DFT results

1. F$_{6}$MnPt [R$\bar{3}$]: HSE06 calculated E$_{gap}$ 3.48 eV
2. ClO$_{2}$Pa [Cmcm]: HSE06 calculated E$_{gap}$ 4.36 eV
3. trigonal LaYZn₂Ga₂ [P3m1, trigonal]: r2SCAN calculated E$_{gap}$ 0.00 eV
4. FeZr$_{2}$ [Pnma]: r2SCAN calculated E$_{gap}$ 0.00 eV; vs experiment: FeZr2 (phase not stated): band gap = 0 eV (a metal, no gap)
5. O$_{3}$RuSr [C2/c]: HSE06 calculated E$_{gap}$ 0.66 eV; vs experiment: O3RuSr (phase not stated): band gap = 0 eV (metallic, no gap)
6. Al$_{2}$Br$_{8}$Li [C2/m]: HSE06 calculated E$_{gap}$ 0.00 eV
7. AlNbNi [I4mm]: HSE06 calculated E$_{gap}$ 0.00 eV
8. B$_{5}$LiNa$_{2}$O$_{14}$P$_{2}$ [P2$_{1}$/m]: HSE06 calculated E$_{gap}$ 7.26 eV
9. AgAlZn [Imm2]: r2SCAN calculated E$_{gap}$ 0.00 eV
10. K$_{2}$O$_{12}$SiTe$_{3}$ [R$\bar{3}$m]: HSE06 calculated E$_{gap}$ 2.87 eV
11. Co$_{2}$CuF$_{8}$Sr [Cmmm]: HSE06 calculated E$_{gap}$ 3.40 eV
12. C$_{13}$H$_{10}$F$_{3}$N$_{3}$O$_{2}$ [P$\bar{1}$]: HSE06 calculated E$_{gap}$ 3.26 eV
13. Ba2CeTa2N6 [I4/mmm]: HSE06 calculated E$_{gap}$ 1.63 eV
14. CdCl$_{5}$KMn [C2/c]: HSE06 calculated E$_{gap}$ 4.59 eV
15. Mn$_{5}$O$_{8}$ [C2/m]: GW (G0W0@r2SCAN) calculated E$_{gap}$ 2.05 eV
16. Rb2MoSe2S [C2/m]: HSE06 calculated E$_{gap}$ 1.22 eV